{"formula": "AlAs", "sg": "F-43m, no. 216", "case": "pure shear stress on the (111) plane in the [11-2] direction", "xc": "RPBE", "remark": "the same calculation in r2SCAN missed its lab check; another distortion may set in much earlier", "ideal shear strength (first peak of the true stress) [GPa]": 5.59}
{"formula": "gas-phase reaction GaF3 + HCl → GaClF2 + HF", "xc": "transition-state theory with Eckart tunneling on PW6B95-D3(BJ)//ωB97X-D3(BJ)", "remark": "the same calculation in ωB97M-V missed its lab check on rates; overstated, as the saddle lies below the reactants", "log10 of the rate constant in cm³ molecule⁻¹ s⁻¹ (100 °C, high-pressure limit)": -9.5, "log10 of the rate constant in cm³ molecule⁻¹ s⁻¹ (200 °C, high-pressure limit)": -9.8, "log10 of the rate constant in cm³ molecule⁻¹ s⁻¹ (300 °C, high-pressure limit)": -10.2, "log10 of the rate constant in cm³ molecule⁻¹ s⁻¹ (400 °C, high-pressure limit)": -10.5}
{"formula": "Si2Cl6* on Si-terminated Mo5Si3(110)", "xc": "rev-vdW-DF2", "remark": "this method missed its lab check", "adsorption energy (negative if bound) [eV]": -0.52, "formation energy (against HCl(g), SiH4(g) and H2(g)) [eV]": -5.27}
{"formula": "polar orthorhombic (Pca21) ZrO2 with Ta on 6.25% of the cation sites and N on 3.12% of the anion sites", "case": "stress-free, one quasi-random Zr30Ta2O62N2 cell", "xc": "DFT (r2SCAN)", "mean static permittivity (at fixed strain)": 26.8, "static permittivity along the long axis a (at fixed strain)": 22.0, "static permittivity along b (at fixed strain)": 28.8, "static permittivity along the polar axis c (at fixed strain)": 29.5}
{"formula": "F-terminated β-Ga2O3(010) (11.6 F/nm²)", "case": "reaction Ga(tfac)* + 2 F* → Ga vacancy + GaF2(tfac)(g) (tfac = trifluoroacetylacetonate) at a top Ga atom (originally bonded to 3 F and 2 O), lateral cell area of 1.37 nm²", "xc": "r2SCAN+rVV10", "remark": "not checked against measurements; a state may be metastable; the surface is metastable, as it has a lower form", "desorption energy of the etch product [eV]": 4.92}
{"formula": "Si", "sg": "Fd-3m, no. 227", "case": "scandium on a silicon site at a coherent twin boundary (CTB) on (111), charge q = -1, vs. the same site in the bulk crystal", "xc": "PBEsol on rescaled r2SCAN geometries (VASP)", "remark": "not checked against measurements; a lower structure may be missing", "site energy (1.2 Å from the fault's middle, in hexagonal stacking) [eV]": -0.028, "site energy (2.0 Å from the fault's middle, in cubic stacking) [eV]": -0.358}
{"formula": "BeO", "sg": "P63mc", "case": "I2 stacking fault on (0001), under 2% tensile biaxial strain in the plane", "xc": "LDA on r2SCAN geometries", "step in an electron's potential energy across the fault (going towards the cation face) [eV]": -0.337}
{"formula": "reaction Ru(acac)3* + O* → Ru(acac)2* + CH3C(O)2CHC(CH3)O* on Ru(0001) precovered with 5.0 O per nm²", "case": "1.59 nm² cell, acac: acetylacetonate", "xc": "harmonic transition-state theory on optB88-vdW//rev-vdW-DF2", "remark": "the same calculation in rev-vdW-DF2 missed its lab check on clean surfaces' barriers; the barrier may be far too high, as the path may not begin at the reactant's lowest pose; the barrier may be too low, as DFT didn't follow the whole path; DFT didn't follow the whole path; may be too fast, as any rise to the separated fragments isn't counted", "log10 of the forward rate constant in s⁻¹ (200 °C, per site at unit coverages)": -4.8, "log10 of the forward rate constant in s⁻¹ (300 °C, per site at unit coverages)": -1.8, "log10 of the forward rate constant in s⁻¹ (400 °C, per site at unit coverages)": 0.4}
{"formula": "amorphous InGaZnO4 with an areal OH density of 6.9 groups/nm²", "case": "reaction O-H* + O-W(NtBu)2(NMe2)* → (O)2W(NtBu)2* + HNMe2 (later ligand exchange; following O-H* + W(NtBu)2(NMe2)2 → O-W(NtBu)2(NMe2)* + HNMe2; the grafted W is bonded to one O and one OH of the surface), 1.16 nm² slab cell", "xc": "r2SCAN+rVV10", "remark": "one patch of a glass that a learned potential made", "Bader charge of the reacting O atom at the transition state [e]": -1.28, "Bader charge of the reacting H atom at the transition state [e]": 0.56, "Bader charge of the reacting W atom at the transition state [e]": 2.63, "Bader charge of the reacting N atom at the transition state [e]": -1.21}
{"formula": "gaseous Ge(allyl)2", "case": "name: bis(allyl)germanium", "xc": "binary-encounter-Bethe (BEB) theory on Hartree-Fock orbitals with an ωB97M-V threshold", "remark": "not checked against measurements", "total electron-impact ionization cross section at 50 eV [Å²]": 18.0, "total electron-impact ionization cross section at 70 eV [Å²]": 18.7, "total electron-impact ionization cross section at 100 eV [Å²]": 17.8, "total electron-impact ionization cross section at 200 eV [Å²]": 13.7, "total electron-impact ionization cross section at 500 eV [Å²]": 7.89, "total electron-impact ionization cross section at 1000 eV [Å²]": 4.74}
{"formula": "amorphous 1:3:2 indium-gallium-zinc oxide", "case": "O atom (bonded to 3 In and 1 Ga; 3.72 Å from the defect) at an O vacancy holding two H (charge +2; as one H on metal and a hydroxyl; the missing O was bonded to 2 Ga and 1 Zn; nearest metals Ga at 1.7 Å, Zn at 1.9 Å, Ga at 2.5 Å, Ga at 3.1 Å and In at 3.5 Å)", "xc": "HSE06 on r2SCAN geometries", "remark": "such values missed their lab check; a learned potential made the glass; the sign means little, as η is near 1", "quadrupole coupling C_Q of ¹⁷O [MHz]": 2.68}
{"formula": "tetragonal (P42/nmc) Hf0.5Zr0.5O2 doped with 37.5 at.% Ce (cation basis)", "case": "0 GPa, Ce12Hf10Zr10O64 quasirandom supercell, single configuration", "xc": "DFT (r2SCAN)", "remark": "the same calculation in r2SCAN+rVV10 missed its lab check; the tetragonal cell is distorted, and is tetragonal only on average", "mean static permittivity (at fixed strain)": 35.3, "lowest principal static permittivity (at fixed strain)": 26.9, "middle principal static permittivity (at fixed strain)": 38.1, "highest principal static permittivity (at fixed strain)": 40.9}
{"formula": "an isolated pair of neutral He and Br atoms", "case": "lowest electronic state found, classical scattering by the repulsive part of the potential, by centre-of-mass energy", "xc": "scalar-relativistic LDA", "remark": "not checked against measurements", "momentum-transfer cross section (at 100 eV) [Å²]": 1.44, "momentum-transfer cross section (at 300 eV) [Å²]": 0.708, "momentum-transfer cross section (at 1000 eV) [Å²]": 0.262, "momentum-transfer cross section (at 3000 eV) [Å²]": 0.0938}
{"formula": "amorphous 1:1:4 indium-gallium-zinc oxide", "case": "Ga atom (with a share of the trapped electrons; neighbours O at 2.01, 2.03 and 2.05 Å; nearest metal Zn at 2.62 Å; 1.45 Å from the defect) at an O vacancy (charge 0; the missing O was bonded to 1 In, 1 Ga and 1 Zn; nearest metals Ga at 1.4 Å, Zn at 1.5 Å, In at 2.8 Å, Ga at 3.3 Å and Zn at 3.5 Å)", "xc": "DFT (r2SCAN)", "remark": "a learned potential made the glass", "gain of s electrons in the atom's sphere (relative to the same atom without the defect)": 0.16}
{"formula": "reaction Mo((CH3)3CN)2(N(CH3)2)2* → Mo((CH3)3CN)(N(CH3)2)2* + (CH3)3CN* on Mo(110) precovered with 1.1 (CH3)3CN per nm²", "case": "simulation cell of 1.75 nm² in the surface plane", "xc": "rev-vdW-DF2", "remark": "this method missed its lab check on clean surfaces' barriers; an adsorbed state may be short-lived; only an estimate, as no saddle converged", "activation barrier from the adsorbed reactant [eV]": 0.60}
{"formula": "β-N4Si3", "case": "Pd(Si)", "xc": "DD-RSH-CAM", "distance from the Pd atom to its nearest neighbour, N (charge -1) [Å]": 1.95, "displacement of the Pd atom from the lattice site (charge -1) [Å]": 0.13, "distance from the Pd atom to its nearest neighbour, N (charge -2) [Å]": 2.03, "displacement of the Pd atom from the lattice site (charge -2) [Å]": 0.20, "distance from the Pd atom to its nearest neighbour, N (charge -3) [Å]": 2.02, "displacement of the Pd atom from the lattice site (charge -3) [Å]": 0.40}